First-principles data

alpha-NiS (space group P63/mmc) (-0.75% biaxial strain in the (0001) plane) was studied in DFT-LDA, where its density of states within about 0.2 eV of the Fermi level equals 0.596 states/eV per atom, its energy relative to the unstrained cell equals 1.170 meV/atom and its mean in-plane stress, positive in tension equals -2.093 GPa.